{"formula": "the gas-phase dissociative electron attachment e⁻ + AlH2(CF3) → AlH(CF3) + H⁻", "xc": "r2SCAN-D4//ωB97X-D3(BJ)", "remark": "not checked against measurements", "thermochemical threshold energy at 0 K [eV]": 2.72}
{"formula": "underdense amorphous InGaZnO4 of density 5.53 g/cm³", "case": "Zn atom (neighbours O at 1.91, 1.97, 1.97 and 2.07 Å; nearest metal In at 2.93 Å; 2.52 Å from the defect) at interstitial H (charge +1; as a hydroxyl; nearest metals Zn at 2.5 Å, Ga at 2.7 Å, In at 2.8 Å, Zn at 2.9 Å and Zn at 3.0 Å)", "xc": "r²SCAN", "remark": "not checked against measurements; a learned potential made the glass; without the cell's charged background, about 0.2 eV higher per unit of positive charge; with the core hole its sign may differ", "initial-state Zn 1s binding-energy shift (relative to its element's mean in the defect-free film) [eV]": 0.41, "initial-state Zn 1s binding-energy shift (relative to the same atom without the defect) [eV]": 0.43}
{"formula": "isolated slab with 8 metal-atom layers built from bulk P21/c Hf0.5Zr0.5O2 in the (110) orientation", "case": "ordering: alternating Hf/Zr planes, surface substitution: O → NH, 1 per face per cell, cell area: 38 Å²", "xc": "one-shot HSE06 on r2SCAN+rVV10 orbitals and geometries", "remark": "not checked against measurements; sensitive to the arrangement of H; the k-mesh can miss a band edge", "ionisation energy (face with the higher vacuum level) [eV]": 6.12, "ionisation energy (face with the lower vacuum level) [eV]": 6.07, "electron affinity (face with the higher vacuum level) [eV]": 1.24, "electron affinity (face with the lower vacuum level) [eV]": 1.19, "calculated band gap (counting any surface states) [eV]": 4.88}
{"formula": "organosilicate glass (SiCOH) with CH2 as a quarter of its bridges (modelled as Si32C16O48H32)", "case": "reaction Si-O + HCl → Si-Cl + H-O of one molecule with one Si-O bond, at one 1.63 Å bond picked as typical, with the attacked Si bonded to 3 O and 1 C, and the leaving O to 2 Si at an angle of 140° to the bond, in the product", "xc": "r2SCAN+rVV10", "remark": "the glass is a bond-switching model; the attacked bond doesn't fully break", "distance from the attacked Si to the leaving O [Å]": 1.84, "distance from the attacked Si to the molecule's Cl [Å]": 2.26, "distance from the molecule's Cl to the transferred H [Å]": 3.61, "distance from the leaving O to the transferred H [Å]": 0.98}
{"formula": "Rh(111) with adsorbed CNC(CH3)NC", "xc": "r2SCAN+rVV10//rev-vdW-DF2", "remark": "the same calculation in rev-vdW-DF2 missed its lab check; the slab's lower magnetic state isn't used", "formation energy (against CH4(g), NH3(g) and H2(g)) [eV]": 5.27}
{"formula": "gaseous SeBr2⁺", "case": "doublet, cation of: selenium dibromide", "xc": "ωB97X-D3(BJ)", "harmonic wavenumber (mode 1 of 3 in ascending order) [cm-1]": 122, "harmonic wavenumber (mode 2 of 3 in ascending order) [cm-1]": 358, "harmonic wavenumber (mode 3 of 3 in ascending order) [cm-1]": 365}
{"formula": "TiO2 (rutile phase, 8-f.u. supercell, 2 Ti replaced with Ce)", "case": "one special quasirandom structure, relaxed to zero stress, P1, a ≤ b in the ideal rutile setting", "xc": "r2SCAN+rVV10", "remark": "not checked against measurements; the rutile cell is partly reconstructed", "lattice constant a [Å]": 4.648, "lattice constant b [Å]": 4.760, "lattice constant c [Å]": 3.112, "volume per formula unit [Å³]": 34.42, "largest deviation of a cell angle from 90° [degrees]": 1.2}
{"formula": "HF adsorbed on Si(100)-(2×1), with one Cl on each dimer atom", "case": "coverage 0.85 per nm², intact", "xc": "rev-vdW-DF2//r2SCAN+rVV10", "remark": "not checked against measurements", "adsorption energy (negative if bound) [eV]": -0.21}
{"formula": "alpha-SnO", "case": "Mn on the Sn site, atoms exchanged with reservoirs of the pure elements", "xc": "r2SCAN+rVV10 with HSE06 band edges", "remark": "an unsure finite-size correction; not checked against measurements", "formation energy with Fermi level in mid gap [eV]": -0.47, "most stable charge with Fermi level in mid gap [e]": 0.00}
{"formula": "hydroxylated (-111)-oriented monoclinic HfO2 surface with 2.3 × 10¹⁴ terminal and 2.3 × 10¹⁴ bridging OH per cm²", "case": "band of the Hf-O stretch of OH bonded to two Hf (mixed with the skeletal bend at Hf bonded to two Cl and four O; one mode per cell) at the reacting site after the step O-HfCl3* + H2O → O-HfCl2(OH)* + HCl (earlier: HfCl4 binds at O-H and loses Cl as HCl), cell covering 1.3 square nanometres", "xc": "r2SCAN+rVV10", "remark": "the product may have lower forms", "mean length of the stretching bonds [Å]": 2.148, "Cartesian force constant between the bond's two atoms (along the bond) [eV/Å²]": 6.4}
{"formula": "the reaction Hf(N(CH3)2)2* + H* → Hf(N(CH3)2)* + HN(CH3)2* on Si-terminated HfSi(210) (axes b < c < a)", "xc": "harmonic transition-state theory on rev-vdW-DF2", "remark": "this method missed its lab check on barriers; a lower minimum lies just before the saddle; no saddle was found on the path", "log10 of the forward rate constant in s⁻¹ (200 °C, per site at unit coverages)": -1.5, "log10 of the forward rate constant in s⁻¹ (300 °C, per site at unit coverages)": 1.2, "log10 of the forward rate constant in s⁻¹ (400 °C, per site at unit coverages)": 3.0}
{"formula": "Ru", "sg": "P63/mmc", "xc": "PBEsol + non-self-consistent spin-orbit coupling on rescaled r2SCAN geometries", "remark": "not checked against measurements", "bulk ballistic conductance per area at 300 K (along [1-210]) [×10¹⁵ S/m²]": 1.46}